## CsMgI3 in P63/mmc, (11-20) surface
r2SCAN+rVV10 results
surface energy per unit area: 0.20 J m⁻²

## Pt3Te2 in R32, (10-10) surface
r2SCAN+rVV10 results
surface energy per unit area: 0.99 J m⁻²

## SrRhZn3 in P4/nmm, (201) surface
DFT-r2SCAN results
surface energy per unit area: 0.94 J m⁻²

## Ca(PF6)2 in P-4m2, (001) surface
r2SCAN+rVV10 results
surface energy per unit area: 0.08 J m⁻²

## NaC6H3O4N2·2H2O in P-1, (011) surface
DFT-r2SCAN results
surface energy per unit area: 0.22 J m⁻²

## ordered Mg0.5Zn0.5TiO3 in R3, (10-17) slab
DFT-r2SCAN results
surface energy per unit area: 1.06 J m⁻²

## FeNi5P in P4/mmm, (001) slab
DFT-r2SCAN results
surface energy per unit area: 2.03 J m⁻²

## Ti6Al2N in I4/mmm, (211) surface
DFT-r2SCAN results
surface energy per unit area: 2.19 J m⁻²

## ZrMoN in P4/nmm, (001) slab
DFT-r2SCAN results
surface energy per unit area: 1.48 J m⁻²

## Mn3Pd7 in C2/m, (001) surface
DFT-r2SCAN results
surface energy per unit area: 1.79 J m⁻²

## LiSrSb in Pnma, (210) slab
DFT-r2SCAN results
surface energy per unit area: 0.63 J m⁻²

## P4Se5 in Pna21, (011) surface
r2SCAN+D4 results
surface energy per unit area: 0.12 J m⁻²

## FeCo3Al2 in P4/mmm, (110) slab
DFT-r2SCAN results
surface energy per unit area: 2.36 J m⁻²

## C11H15BF2 in P-1, (012) slab
r2SCAN+rVV10 results
surface energy per unit area: 0.13 J m⁻²

## Ca4As2S in I-42d, (001) slab
DFT-r2SCAN results
remark: perhaps lowered by a distortion
surface energy per unit area: 0.84 J m⁻²

## Bi2MnScO6 in C2/c, (111) slab
DFT-r2SCAN results
surface energy per unit area: 0.80 J m⁻²